Simulation summary

a-SiO2 slab with 4.1 surface OH per nm², reaction O-[C3H9Si]* + AlCl3 → O-AlCl2* + [C3H9Si]Cl at a full inhibitor layer of (dimethylamino)trimethylsilane (bound by SiMe3(NMe2) + H* → SiC3H9* + C2H7N; 2.8 per nm²), less one molecule per cell,, 1.45 nm² supercell, gas pressure 10 Pa
functional: transition-state theory on rev-vdW-DF2//r²SCAN+rVV10
remark: not checked against measurements; one patch of a glass that a learned potential made; the slab has a lower form; with estimated vibrations
lg(k/s⁻¹) for the reaction starting from the adsorbed state, 250 °C: -2.1

a-HfO2 slab with 6.7 surface OH per nm², reaction O-H* + Hf(NMe2)4 → O-Hf(NMe2)3* + HNMe2 (Hf(NMe2)4 = tetrakis(dimethylamido)hafnium) at a full inhibitor layer of bis(dimethylamino)dimethylsilane (bound by SiMe2(NMe2)2 + H* → SiC4H12N* + C2H7N; 1.7 per nm²), less one molecule per cell,, 1.19 nm² supercell, gas pressure 10 Pa
functional: transition-state theory on ωB97M-V//r²SCAN+rVV10
remark: not checked against measurements; one patch of a glass that a learned potential made; other bonds change too; with estimated vibrations
lg(k/s⁻¹) for the reaction starting from the adsorbed state, 250 °C: 11.5
common logarithm of the rate coefficient for the reverse process (per second) at 250 °C: 11.5
log10 of the reaction probability per impingement at T = 250 °C: 0.0